{"formula": "Ga3AlP4", "sg": "P-43m", "case": "Co on Al's site, an ordered alloy", "xc": "HSE06", "remark": "this method missed its lab check on levels", "emission width at 300 K (electron capture at charge 0) [eV]": 0.23}
{"formula": "cubic ordered In0.75Al0.25As", "sg": "No. 215", "case": "Ir_{Al} defect, atomically ordered alloy", "xc": "DD-RSH-CAM", "emission width at 300 K (hole capture at charge 0) [eV]": 0.21}
{"formula": "cubic Sc2O3", "case": "Pd_{Sc} defect, 8a site, CN = 6 (O), d_avg = 2.12 Å", "xc": "HSE06", "emission width at 300 K (electron capture at charge 0) [eV]": 0.80}
{"formula": "monoclinic As2Se3", "sg": "No. 14", "case": "Co_{i} defect", "xc": "DD-RSH-CAM", "remark": "a lower state may be missing; a charge may not be stable; this method missed its lab check on levels", "emission width at 300 K (hole capture at charge +1) [eV]": 0.24}